[r²SCAN+rVV10] C (P63/mmc), layered graphitic form, fully relaxed shear deformation on the (10-10)[-12-10] slip system (remark: past the first instability in r2SCAN+rVV10): minimum C–C distance at maximum stress among atoms that are neighbors in the unstrained crystal = 1.31 angstrom, length of the longest original C–C bond at the stress maximum = 1.61 angstrom
[PBEsol on HSE06 geometries] alpha-quartz O2Si, Tc incorporated on the Si sublattice (TcSi), charge +1, spin 1, about C2 symmetry, nucleus: Tc with 4 O at 1.80 Å, part of the defect and with the most spin (remark: transition-metal guests' couplings missed their lab check; the orbital term is left out, and may be large): ⁹⁹Tc dipolar hyperfine constant b (A∥ = a + 2b) = -7.28 MHz
[ωB97M-V/SMD//B3LYP-D4] the aqueous cleavage of the Si-N bond of Si(OH)3-NHSiH3 (a cluster model of silicon nitride) by OH⁻, 6 further explicit waters, etchant at 1 mol/L, associative path (remark: this method missed its lab check; in ωB97M-V/SMD it lies below a neighboring minimum, so is no barrier from that side): free energy at 25 °C of the third activated complex (cleavage of the Si-N bond) with the separated reactants taken as zero = 9.9 kJ/mol
[r²SCAN+rVV10] a-InGaZnO4 surface at a coverage of 6.9 OH/nm², band of the Zn-O stretch of O bonded to two Ga and two Zn (mixed with the Zn-C stretch of CH2 bonded to C and Zn; one mode per cell) at the reacting site after the step O-H* + ZnEt2 → O-ZnEt* + C2H6, cell area 1.2 nm² (remark: one small patch, and a learned potential made the glass; noisy force constants; the product may have lower forms): longitudinal interatomic force constant (Cartesian IFC) of the bond = 8.3 eV/Å², band composition (share of the assigned motion) = 25 %
[HSE06-D3(BJ) on r²SCAN+rVV10 geometries] one Se atom on free-standing monolayer h-BN, Stone–Wales defected, where it lands from above, the relaxed defect's two sides differing and one being called the upper (remark: bonds of the sheet break open; the atom heals the defect): computed Γ-point energy gap E_g in a supercell with 72 sheet atoms = 3.94 eV
[ωB97X-D3(BJ)] transition state of the gas-phase abstraction Ru(CH2CHCH2)2(cod) + CH3 → Ru(cyclo[CH2CH2CHCHCH2CHCHCH])(CH2CHCH2)2 + CH4, doublet path; cod: 1,5-cyclooctadiene: absolute frequency of the imaginary mode = 1575 cm-1, net Hirshfeld charge on the first reactant moiety = 0.03 e, sum of atomic spin populations over the first reactant = 0.45
[HSE06 hybrid DFT] Co-substituted wurtzite ZnO (33.3% cation-site substitution), fully relaxed Zn32Co16O48 supercell, one special quasi-random structure (remark: the same calculation in r2SCAN+rVV10 missed its lab check; an electronic state is unsure): ion-clamped dielectric constant perpendicular to c = 3.85, ion-clamped dielectric constant parallel to c = 3.89
[GGA-PBEsol] bare Ru(0001), band of the Al-C stretch of CH3 bonded to Al (one mode per cell) at the reacting site after the step AlMe2(OiPr) → AlMe(OiPr)* + Me*, 1.0 nm² cell (remark: not checked against measurements; the product may have lower forms): infrared band strength per cell for out-of-plane polarisation = 4.7 km/mol